## alpha-GaN, Ge replacing N, charge +1, spin 1, about C3v symmetry, nucleus: Ga with 3 N at 1.90 to 1.92 Å and 1 Ge at 2.35 Å, 2.35 Å from the atom with the most spin, mean of 3 alike
PBEsol on HSE06 geometries results
remark: the isotropic part lacks core polarization
isotropic hf interaction constant a of ⁶⁹Ga: 34.9 MHz
⁶⁹Ga anisotropic hyperfine parameter b (A∥ = a + 2b): 24.3 MHz